First-principles data

When the (110) surface of Nb2Ru3Al (space group P4/mmm) (8.7 Å film) is calculated with r²SCAN (remark: doubtful), the density of states N(E) averaged over approximately EF ± 0.2 eV is 0.479 states/eV per atom.

We ran PBEsol on a Mn-for-Ni substitution (Mn_Ni) in rhombohedral La₂CoNiO₆ (space group #148) (1/4 substitution) (remark: doubtful: the moment doesn't fit the electron count, so bands are partly filled on this k-mesh) and found that its density of states N(E) averaged over approximately EF ± 0.4 eV is 0.528 states/eV per atom, its spin polarisation near the Fermi level is -36.83 %, its total spin moment per cell is 10.13 μB and its largest local spin magnetic moment μ_spin is 2.595 μB.

When tetragonal Ba₂Sr₂S₃O (space group #139) is calculated with PBEsol, the bulk modulus B is 53 GPa.

When a Zn-for-Al substitution (Zn_Al) in tetragonal LaScAl₂ (space group #123) (25% Zn substitution) is calculated with r²SCAN, the density of states N(E) averaged over approximately EF ± 0.4 eV is 0.584 states/eV per atom.